Crystal; Symmetry; System; Method; θD from the mean sound velocity [K]; experiment
vanadium disilicide (VSi2); I4/mmm; at the lattice parameters of VGe2; HSE06; 659.0; unstrained VSi2 (P6222): Debye temperature 660 K (calorimetric, low-temperature specific heat)
Pt2Ag; I4/mmm; -; PBEsol; 247.7; -
Ba2LaBiO6; C2/m; -; PBEsol; 322.4; -
InB5P3As3; Cm; -; SevenNet-0 (machine-learned potential); 374.8; -
ytterbium oxysulfide (Yb2O2S); P-3m1; at a pressure of 3 GPa; HSE06; 406.1; -
Ta2CoZn; P4/mmm; -; HSE06; 313.7; -
potassium hexafluorouranate(IV) (K2UF6); P-62m; -; r²SCAN; 286.4; -
VAg2; Cmcm; -; MACE-MPA-0 (machine-learned potential); 257.2; -